{"formula": "thermal ALD of CoSi2 on Si-terminated CoSi2(111) from CoCl2, then SiH4, then H2", "case": "doses: 10 Pa for 2 s then 100 Pa for 10 s then 100 Pa for 10 s, with 5 s purges", "xc": "a mean-field microkinetic model on optB88-vdW//rev-vdW-DF2 (worse than guessing on published processes)", "remark": "this model missed its lab check; growth from the precursor alone may be false; some by-products' volatility is assumed; saturation is unsure, as dense layers rebuild the surface; unlimited, CVD-like growth from an endless supply of gas; the amount may depend on the film's assumed reach", "net areal density of Co atoms added per cycle at 300 °C [atoms/nm²]": 47, "net areal density of Si atoms added per cycle at 300 °C [atoms/nm²]": 94, "net areal density of Co atoms added per cycle at 400 °C [atoms/nm²]": 38, "net areal density of Si atoms added per cycle at 400 °C [atoms/nm²]": 77}